## Zr2AlSi2 (No. 71), (100) face, 7.7 Å thick
rev-vdW-DF2 results
N(E) within ~0.2 eV of EF: 0.576 states/eV per atom

## Ti4MnSe8 (No. 166)
GGA-PBEsol results
remark: doubtful
N(E) within ~0.4 eV of EF: 0.521 states/eV per atom
spin polarisation near the Fermi level: 1.97 %

## MgH4O2Br2 (C2/m), neutral O interstitial, 27-atom cell, from the pure elements
N12 results
formation energy: 0.70 eV

## PbSnSe2 (R3m), sheet, 1 layer
LAK results
remark: doubtful
ionization potential (IP): 5.90 eV

## Mn2Ta2O7 (No. 12), P(Ta) center, site fraction 1/6
r2SCAN50 results
remark: not the ground state
calculated largest eigenvalue gap in the neighborhood of the Fermi level: 7.650 eV
calculated HOMO-LUMO energy gap ΔEHL: 7.650 eV
total magnetization of the cell: 30 Bohr magnetons
largest on-site spin moment: 4.524 Bohr magnetons

## CoSbO4 (No. 15)
r²SCAN results
magnetic moment per atom: 0.33 μ_B/atom

## Al5S8 (No. 216), (001) face, 4.9 Å thick
r²SCAN results
E_surf: 0.17 J m-2

## Ta2Mo3S5Se5 (No. 1), Bi(Mo) center (next to 4 S and 2 Se), site fraction 1/6
SevenNet-0 (machine-learned potential) results
remark: doubtful: it includes the strain energy of another functional's geometry
substitution energy: 3.30 eV

## dimagnesium silicate (No. 36), Co(Si) center, site fraction 1/10
HSE results
calculated largest eigenvalue gap in the neighborhood of the Fermi level: 2.666 eV
calculated HOMO-LUMO energy gap ΔEHL: 2.666 eV
total magnetization of the cell: 1 Bohr magnetons
largest on-site spin moment: 0.929 Bohr magnetons
lab value: undoped Mg2SiO4 (forsterite, Pnma): optical gap 7.5 eV (single crystal, onset of absorption, possibly excitonic, band gap may be higher, optical transmission)

## InTeS (No. 63), P(Te) center, site fraction 1/12
WC results
N(E) within ~0.4 eV of EF: 0.186 states/eV per atom

## NaRhSe2 (R-3m)
TM results
calculated direct band gap: 0.891 eV

## Ga5As4Sb (No. 119), (100) face, 8.1 Å thick
HISS results
calculated direct band gap: 1.668 eV